compound, space group, system, functional, remark, result
orthorhombic CaMg2Rh, Pnma, "(010) face, d_slab = 3.9 Å", GGA-PBEsol, -, γ_surf 0.9 J/m²
Rb2SrSn2Se4, C2/m, -, r2SCAN+D3(BJ)-ATM, doubtful, directionally averaged hole effective mass (harmonic mean) 0.605 m₀
Sn5GeN8, R-3m, -, v2-sregTM, -, directionally averaged hole effective mass (harmonic mean) 0.815 m₀
Ba2Ag3In6, P-62m, "(10-10) surface, 22.3 Å film", WC, -, calculated band gap Eg 0.0 eV
V4O2H7F, P1, -, vdW-DF2, doubtful: it includes the strain energy of another functional's geometry, enthalpy of mixing ΔH_mix from the C2/c end members V2OF4 and V2OH4 16.20 meV per atom
PtPd3Ag2, P21/m, "(100) surface, 7.9 Å film", r²SCAN, -, γ_surf 1.6 J/m²
tetragonal LiAgCl2, P-4m2, "neutral Ag self-interstitial, 32-atom supercell", GGA-PBEsol, -, net magnetic moment of the simulation cell (spin only) 0.926 μ_B; largest local spin magnetic moment μ_spin 0.109 μ_B
orthorhombic NbRhNi, Amm2, -, GGA-PBEsol, -, N(E) within ~0.4 eV of EF 0.719 states/eV per atom; G_VRH 75.42 GPa; Hill Young's modulus EH 204.6 GPa; νH 0.356
hexagonal Ni3N, -, "Mg substitutional on Ni, 1 of 18 replaced", HSE, -, N(E) within ~0.4 eV of EF 0.313 states/eV per atom
trigonal Ac2S2Te, P-3m1, "(11-20) face, d_slab = 9.7 Å", r2SCAN+SOC, -, calculated band gap Eg 2.2 eV
monoclinic SnTiO3, Pm, "Ag substitutional on Sn, 1 of 6 replaced", r²SCAN, -, substitution energy E_sub 1.9 eV
SrPdBi2O6, R3, "Ag substituting for Pd, 1 in 4", HSE, "doubtful: a missing or small moment may come from starting with too little spin, or none", calculated ε(lowest unoccupied) − ε(highest occupied) 0.000 eV
WRu3Si2, P4/mmm, "neutral W vacancy, 24-atom cell", r²SCAN, -, N(E) within ~0.4 eV of EF 0.432 states/eV per atom
rhombohedral Y6LaSbO12, R-3, -, optB86b-vdW, doubtful: it includes the strain energy of another functional's geometry, enthalpy of mixing ΔH_mix from the R-3 end members Y3SbO6 and Y3LaO6 8.040 meV per atom
AgAu3In4O8, R-3m, -, SevenNet-l3i5+D3(BJ) (machine-learned potential), -, average volume per atom 15 Å³/atom
orthorhombic LaY4P5, Immm, "(010) face, d_slab = 11.4 Å", r2SCAN+SOC, -, γ_surf 0.7 J/m²
IrCo8, I4/mmm, "(001) surface, 7.0 Å film", GGA-PBEsol, -, electron work function 4.8 eV
tetragonal Pd9CuBi2, P4/mmm, "neutral interstitial He, 24-atom host supercell, chemical potentials taken from the elemental phases", r2SCAN+SOC, doubtful: it includes the strain energy of another functional's geometry, E_form 3.2 eV
tetragonal ZrMnPt2, I4/mmm, "(100) face, d_slab = 6.0 Å", HSE, -, calculated band gap Eg 0.0 eV
Cu2HgSiS4, Pmn21, "Te substituting for Cu, 1 in 8", r²SCAN, -, substitution energy E_sub 2.6 eV
SrCu2AsSb, P4/nmm, -, r2SCAN+SOC, doubtful: it includes the strain energy of another functional's geometry, E_f -0.6 eV per atom
monoclinic B3Si, C2/m, "Zn substitutional on B (site 4 of 4), 1 of 48 replaced", LDA, "doubtful: the moment doesn't fit the electron count, so bands are partly filled on this k-mesh", net magnetic moment of the simulation cell (spin only) 0.535 μ_B; largest local spin magnetic moment μ_spin 0.158 μ_B
tetragonal NbFePd14, P4/mmm, -, optB86b-vdW, -, N(E) within ~0.4 eV of EF 1.084 states/eV per atom; spin polarization ratio near the Fermi energy -10.63 %; largest local spin magnetic moment μ_spin 3.229 μ_B
monoclinic Sr2SiO4, P21/m, "(010) face, d_slab = 14.2 Å", r²SCAN, -, conduction band minimum below the vacuum level 1.5 eV